Simulation summary

crystal & symmetry & system & theory & result & experimental value \\
\hline
TiNi6Al & P4/mmm & - & r²SCAN & density ρ 7.95 g/cm^3; formation energy with respect to competing phases -3 meV/atom; atomization energy per atom 4.98 eV atom⁻¹; DOS(EF) 0.57 per eV per atom & - \\
alpha-PbO2-type SnO2 & Pbcn & - & r²SCAN+rVV10 & density ρ 7.08 g/cm^3; formation energy with respect to competing phases 14 meV/atom; atomization energy per atom 4.99 eV atom⁻¹ & SnO2 (P42/mnm): cohesive energy 4.76 eV per atom (heats of formation); SnO2 (cassiterite, P42/mnm): density 6.99 g/cm³ (pure material) \\
Mn3Fe2Co & P3m1 & - & r²SCAN & density ρ 7.34 g/cm^3; atomization energy per atom 3.95 eV atom⁻¹; DOS(EF) 0.58 per eV per atom & - \\
LiLuTe2 & P-3m1, trigonal & - & r²SCAN+rVV10 & density ρ 6.62 g/cm^3; formation energy with respect to competing phases -47 meV/atom; atomization energy per atom 4.24 eV atom⁻¹ & - \\
NbP2 & C2/m, monoclinic & - & r²SCAN & density ρ 5.33 g/cm^3; formation energy with respect to competing phases -26 meV/atom; atomization energy per atom 5.17 eV atom⁻¹; DOS(EF) 0.04 per eV per atom & density 5.392 g/cm³ (X-ray) \\
Sr2CrRuO6 & R-3, rhombohedral & - & PBE & density ρ 5.93 g/cm^3; formation energy with respect to competing phases 73 meV/atom; atomization energy per atom 5.40 eV atom⁻¹ & - \\
RbCuCdS2 & P3m1, trigonal & spin-restricted & r²SCAN & density ρ 4.58 g/cm^3; atomization energy per atom 3.14 eV atom⁻¹ & - \\
Mn3W2Cl12 & C2/m & - & r²SCAN+U+rVV10 & density ρ 3.76 g/cm^3; formation energy with respect to competing phases 39 meV/atom & - \\